Formula  Space group  System  Theory  Remark  Result
L12 Ni₃Cu  -  (111) surface plane, 10.1 Å film  DFT-r2SCAN  doubtful  electronic DOS in a window of about ±0.2 eV centered on the Fermi energy 0.976 states/eV per atom; electron spin polarization in an energy window around EF -73.34 %
Ga2SeS  R3m  sheet, 3 layers  PBE+D3(BJ)  doubtful  CBM depth below vacuum 3.8 eV
magnesium acetylide  I4/mmm  (001) surface plane, 8.4 Å film  DFT-r2SCAN  -  CBM depth below vacuum 4.1 eV
Al2CTe  R3m  (11-20) surface, 9.2 Å film  HSE06@PBE  -  ionisation energy 4.9 eV
fcc titanium  -  -  revPBE  -  electronic DOS in a window of about ±0.2 eV centered on the Fermi energy 1.772 states/eV per atom; Fermi-surface average of vF 3.246 10⁵ m/s
NiCoFe₂  Cm  (010) surface plane, 7.5 Å film  SevenNet-0 (machine-learned potential)  -  E_surf 2.4 J/m2
TaNbO3Se  P31m  -  PBE+D3(BJ)  -  ΔHf -1.8 eV/atom
InGa2N3  I-4m2  neutral Ga vacancy, 30-atom cell  LAK  -  total magnetization of the cell 3 μ_B; maximum spin magnetic moment on a single atom 0.561 μ_B
FeNi  C2/m  (100) surface plane, 12.3 Å film  DFT-PBE  -  electronic DOS in a window of about ±0.2 eV centered on the Fermi energy 1.034 states/eV per atom; electron spin polarization in an energy window around EF -68.54 %; maximum spin magnetic moment on a single atom 2.811 μ_B
ordered Sn₀.₅Ge₁.₅SiN₄  Pm  substitutional B impurity at the Ge site (B_Ge) (site 1 of 3), 1 in 6  DFT (LDA)  doubtful  total magnetization of the cell 0.339 μ_B; maximum spin magnetic moment on a single atom 0.136 μ_B
MoNbS₃Se  -  freestanding sheet  DFT-PBE  -  electronic DOS in a window of about ±0.4 eV centered on the Fermi energy 0.458 states/eV per atom
SnCdTe₂  R3̄m  (112̄0) surface plane, 4.4 Å film  DFT (LDA)  -  ionisation energy 5.2 eV
anatase IrO2  I41/amd  neutral H interstitial, 30-atom cell, O-rich  DFT-r2SCAN  -  ΔEf -0.3 eV
B2 MoTa  -  -  DFT-r2SCAN  -  B0 241 GPa
rock-salt zirconium nitride  Fm3̄m  neutral interstitial H (Hᵢ), 32-atom cell, Zr-rich  DFT-PBE  doubtful: it includes the strain energy of another functional's geometry  ΔEf 1.6 eV
ordered Hf₀.₂₅Zr₀.₂₅Ti₀.₅O₂  Pm  -  DFT-PBEsol  -  a 6.124 Å; unit-cell edge length b 3.850 Å; lattice constant c 9.338 Å